First-principles data

Formula  Symmetry  Case  Theory  Remark  Result
In2Al2P3Sb  No. 160  -  HSE06  -  calculated bandgap 0.3 eV
Rb2PbSn2Se4  No. 12  -  r²SCAN  -  average electron effective mass 0.31 m0
Sc2In2P3F3  No. 5  -1.5% [010] uniaxial strain  HSE06  -  longest P–X distance (X = first-shell neighbor) 2.694 angstrom; mean transverse normal strain 0.663 %
In2Zr2Se3S3  Pm  +3% biaxial strain in the (001) plane, other dimensions held  LDA  -  N(E) within ~0.2 eV of EF 0.657 states/eV per atom
Li4Pb2S5O  No. 8  in the Li4Ge2S5O lattice  HSE06  -  average electron effective mass 0.38 m0
La4Zn4SiGe3  No. 5  -  r²SCAN  -  bulk modulus B0 75 GPa
C2N2Te  No. 64  at 3 GPa  r2SCAN+D3(BJ)  -  V/N 18 Å³/atom
MnCu2TeO6  No. 146  -  PBEsol  -  calculated bandgap 0.0 eV
CsRb2PO4  No. 121  -  vdW-DF-cx  doubtful  directionally averaged hole effective mass (harmonic mean) 3.528 m0
Co2Pt5Ni3  No. 12  biaxial ε∥ = +1.6%, (001) plane  r2SCAN-L  -  N(E) within ~0.2 eV of EF 1.061 states/eV per atom; spin polarisation in the vicinity of the Fermi level -59.27 %; highest spin moment of any atom 1.976 Bohr magnetons
In5N4P  I-4m2  -  MACE-MPA-0 (machine-learned potential)  -  C44 39.53 GPa; Poisson's ratio from the Hill-averaged bulk and shear moduli 0.349; HV (empirical estimate) 4.889 GPa; longitudinal sound speed in the polycrystalline material 4.764 km s⁻¹; vt (polycrystal) 2.295 km s⁻¹; elastic-constant Debye temperature TD 293.9 K
HfZr2S5Te  No. 1  biaxial ε∥ = -2%, (001) plane  optPBE-vdW  -  directionally averaged hole effective mass (harmonic mean) 0.342 m0
SnHg5S6  No. 10  -  PET-OMat-S (machine-learned potential)  -  lowest zone-center optical phonon frequency (negative if imaginary) -163.9 1/cm
ZnAlSbSe  No. 160  -  PBEsol+U  -  lowest zone-center optical phonon frequency (negative if imaginary) 49.12 1/cm
YbZn  No. 221  in the YbPt lattice  r²SCAN  doubtful  average Fermi velocity 2.704 10⁵ m/s
Ba2CoUO6  No. 225  -  optB88-vdW+U  -  magnetization M 0.3 μB per atom